Task: estimate the MACE-MPA-0 (machine-learned potential) result for Ba2Sr2Ir2O9 in P-3m1 (remark: doubtful: the cell and its end members may not have kept one structure).
Answer: mixing enthalpy with respect to P3̄m1 Ba₄Ir₂O₉ and P3̄m1 Sr₄Ir₂O₉ 29.84 meV atom⁻¹